{"compound": "intermetallic ScZnAl2", "space_group": "No. 123", "method": "PBEsol", "formation energy from the elements [eV per atom]": -0.44}
{"compound": "intermetallic NaDyPbSn", "space_group": "No. 99", "method": "r2SCAN", "formation energy from the elements [eV per atom]": -0.46}
{"compound": "Cs6W2MoO12 (cesium tungsten molybdenum oxide)", "space_group": "No. 12", "method": "r2SCAN", "formation energy from the elements [eV per atom]": -2.35}
{"compound": "ZnWN2 (zinc tungsten nitride)", "space_group": "No. 187", "method": "B3LYP", "formation energy from the elements [eV per atom]": -0.23}
{"compound": "LaBi3O4S2", "space_group": "No. 12", "method": "r2SCAN", "formation energy from the elements [eV per atom]": -1.65}
{"compound": "rocksalt MgO", "method": "r2SCAN", "formation energy from the elements [eV per atom]": -2.97, "lab value": "formation enthalpy = -602 kJ/mol (298 K)"}
{"compound": "Li4Br3(ClO2)3", "space_group": "No. 6", "method": "r2SCAN+rVV10", "formation energy from the elements [eV per atom]": -0.80}
{"compound": "intermetallic Li2PbSn", "space_group": "No. 139", "method": "r2SCAN", "formation energy from the elements [eV per atom]": -0.30}